Q: What does r2SCAN meta-GGA give for EuCdZn6Ni8C32N32 (I-4)?
A: The density is 2.18 g/cm³, the energy above competing phases is 256 meV/atom and the cohesive energy is 5.43 eV/atom.

Q: What does r2SCAN meta-GGA give for NbMgO3 (P-1)?
A: The density is 4.95 g/cm³, the energy above competing phases is 51 meV/atom and the cohesive energy is 6.19 eV/atom.

Q: What does r2SCAN meta-GGA give for Cu3Co4Ti4Mg3Sb7 (R3)?
A: The density is 6.85 g/cm³ and the cohesive energy is 3.87 eV/atom.

Task: estimate the r2SCAN meta-GGA result for Ru2CuI6 (Cm).
Answer: density 6.35 g/cm³, cohesive energy 2.80 eV/atom and states at Fermi level 0.64 per eV per atom

Task: estimate the OFR2 result for orthorhombic Cu3Ge.
Answer: density 8.97 g/cm³ and states at Fermi level 0.27 per eV per atom

Task: estimate the r2SCAN meta-GGA result for Sn26Pd27Ti25 (R3).
Answer: density 7.77 g/cm³, energy above competing phases 29 meV/atom, cohesive energy 4.61 eV/atom and states at Fermi level 0.27 per eV per atom

Q: What does r2SCAN meta-GGA give for GaAuZr2 (Amm2)?
A: The density is 9.42 g/cm³, the energy above competing phases is 66 meV/atom, the cohesive energy is 5.01 eV/atom and the states at Fermi level is 0.82 per eV per atom.

Q: What does r2SCAN+rVV10 give for SrBaTe2 (P4/mmm)?
A: The density is 4.95 g/cm³, the energy above competing phases is 24 meV/atom and the cohesive energy is 4.35 eV/atom.

Q: What does r2SCAN+rVV10 give for MgGe4Se5 (R-3m)?
A: The density is 5.41 g/cm³, the energy above competing phases is 89 meV/atom and the cohesive energy is 3.56 eV/atom.

Q: What does r2SCAN meta-GGA give for Y2ZrO5 (Pnma)?
A: The density is 6.15 g/cm³, the energy above competing phases is 30 meV/atom and the cohesive energy is 7.34 eV/atom.

Q: What does r2SCAN+rVV10 give for HfTe5 (Cmcm)?
A: The density is 6.70 g/cm³, the energy above competing phases is -15 meV/atom, the cohesive energy is 3.69 eV/atom and the states at Fermi level is 0.04 per eV per atom.
Experiment gives it a density of 6.806 g/cm³ (298 K, pycnometry).

Task: estimate the r2SCAN meta-GGA result for VMn (Pm-3m) (no spin).
Answer: density 7.57 g/cm³, cohesive energy 4.10 eV/atom and states at Fermi level 0.24 per eV per atom

Task: estimate the r2SCAN meta-GGA result for PaTh2La2Na (P-3m1).
Answer: density 8.38 g/cm³, energy above competing phases 91 meV/atom, cohesive energy 4.44 eV/atom and states at Fermi level 1.10 per eV per atom

Task: estimate the r2SCAN meta-GGA result for Al3Co4Fe (Im-3m).
Answer: density 6.85 g/cm³, cohesive energy 4.72 eV/atom and states at Fermi level 0.368 per eV per atom

Q: What does r2SCAN+D4 give for Sc2Al2Te5 (P63/mmc)?
A: The density is 4.85 g/cm³, the energy above competing phases is 108 meV/atom and the states at Fermi level is 0.31 per eV per atom.

Task: estimate the r2SCAN meta-GGA result for Sn3InNi4 (Pmmn).
Answer: density 8.58 g/cm³, energy above competing phases 53 meV/atom, cohesive energy 4.02 eV/atom and states at Fermi level 0.48 per eV per atom

Task: estimate the r2SCAN meta-GGA result for CaGeO3 (R-3c).
Answer: density 5.15 g/cm³, energy above competing phases 74 meV/atom and cohesive energy 5.36 eV/atom
As measured, CaGeO3 (perovskite, Pnma) has a density of 5.17 g/cm³.

Task: estimate the r2SCAN+U+rVV10 result for Mn13As12O38H14 (P-1).
Answer: density 3.46 g/cm³ and energy above competing phases 15 meV/atom

Task: estimate the r2SCAN meta-GGA result for Ga2Cu2Sr (I4/mmm).
Answer: density 6.20 g/cm³, cohesive energy 3.37 eV/atom and states at Fermi level 0.504 per eV per atom

Q: What does r2SCAN meta-GGA give for In2Sc2N (R-3m)?
A: The density is 5.83 g/cm³, the energy above competing phases is 105 meV/atom, the cohesive energy is 4.58 eV/atom and the states at Fermi level is 0.57 per eV per atom.

Q: What does r2SCAN meta-GGA give for Ru3Li (P-3m1)?
A: The density is 9.17 g/cm³, the cohesive energy is 5.04 eV/atom and the states at Fermi level is 0.72 per eV per atom.

Q: What does DFT (PBEsol) give for W2Ti7C6Sb2 (C2/m)?
A: The density is 7.61 g/cm³, the energy above competing phases is 65 meV/atom and the states at Fermi level is 0.45 per eV per atom.

Q: What does r2SCAN meta-GGA give for IrScLaBaSiO3 (P4/nmm)?
A: The density is 7.36 g/cm³, the energy above competing phases is -3 meV/atom, the cohesive energy is 6.51 eV/atom and the states at Fermi level is 0.21 per eV per atom.

Q: What does r2SCAN meta-GGA give for Ga2SiO5 (C2/c)?
A: The density is 5.63 g/cm³, the energy above competing phases is 110 meV/atom and the cohesive energy is 5.36 eV/atom.

Q: What does r2SCAN meta-GGA give for Zr10Ni4Pt6In6Sb3Te (P1)?
A: The density is 9.34 g/cm³, the energy above competing phases is 16 meV/atom, the cohesive energy is 5.36 eV/atom and the states at Fermi level is 0.42 per eV per atom.

Q: What does r2SCAN+rVV10 give for Cs2GeTe3 (C2/m)?
A: The density is 4.54 g/cm³, the energy above competing phases is 14 meV/atom and the cohesive energy is 2.99 eV/atom.

Q: What does r2SCAN+rVV10 give for La2BiSe (R-3m)?
A: The density is 7.32 g/cm³, the cohesive energy is 5.19 eV/atom and the states at Fermi level is 0.481 per eV per atom.

Q: What does r2SCAN meta-GGA give for NiPt3Si4 (Pm)?
A: The density is 10.97 g/cm³, the energy above competing phases is 4 meV/atom, the cohesive energy is 5.68 eV/atom and the states at Fermi level is 0.26 per eV per atom.

Q: What does r2SCAN meta-GGA give for TlNbV2O8 (Pbcm)?
A: The density is 4.76 g/cm³, the energy above competing phases is 49 meV/atom and the cohesive energy is 5.81 eV/atom.

Q: What does r2SCAN+rVV10 give for GaCs2BTe5 (P-1)?
A: The density is 4.80 g/cm³, the energy above competing phases is 72 meV/atom and the cohesive energy is 3.19 eV/atom.

Task: estimate the r2SCAN meta-GGA result for Ta2MgO6 (P-31m).
Answer: density 7.63 g/cm³, energy above competing phases 92 meV/atom and cohesive energy 6.90 eV/atom

Q: What does r2SCAN meta-GGA give for Sc18CsAs12Te9 (P-62m)?
A: The density is 4.72 g/cm³, the energy above competing phases is 55 meV/atom, the cohesive energy is 4.70 eV/atom and the states at Fermi level is 0.29 per eV per atom.